Simulation summary

rev-vdW-DF2 run on V3PtS3Se5 (P3m1), on the lattice of Sn3PtS3Se5 finished: calculated electronic band gap = 0.0 eV
HISS run on InGa4Sb5 (I-4m2) finished: calculated electronic band gap = 1.0 eV
hybrid DFT (HSE06) run on GaInCu2Te2Se2 (Fmm2) finished: calculated electronic band gap = 0.6 eV
hybrid DFT (HSE06) run on Li2TlGaTe4 (I-4), -2% uniaxial strain along [001] finished: calculated electronic band gap = 1.7 eV